Calculated properties

When MgBe3Ge4S8Cl8 (space group Cc) is calculated with HSE06 hybrid DFT, the calculated E_g^dir is 3.75 eV. We ran HSE06 hybrid DFT on Gd7ScW12O48 (space group R3, rhombohedral) and found that its calculated E_g^dir is 6.19 eV, its crystal density is 4.42 g cm⁻³ and its formation energy with respect to competing phases is -18 meV/atom. We ran HSE06 hybrid DFT on Ag2CdGeTe4 (space group I-4, tetragonal) and found that its calculated E_g^dir is 0.82 eV. We ran HSE06 hybrid DFT on CsHgP (space group Cmcm, orthorhombic) and found that its calculated E_g^dir is 1.58 eV and its calculated band-gap energy (incl. SOC) is 0.97 eV. We ran r2SCAN+rVV10 on α-NbO2 (space group I41/a) and found that its calculated E_g^dir is 0.78 eV. When CsF3 (space group R-3m) is calculated with HSE06 hybrid DFT, the calculated E_g^dir is 4.10 eV. We ran HSE06 hybrid DFT on C2H4B7N7 (space group Pm) and found that its calculated E_g^dir is 5.85 eV. When Cu3Au3Nb2Se8 (space group R3m, rhombohedral) is calculated with r2SCANh, the calculated E_g^dir is 1.81 eV, the crystal density is 6.56 g cm⁻³ and the formation energy with respect to competing phases is 30 meV/atom.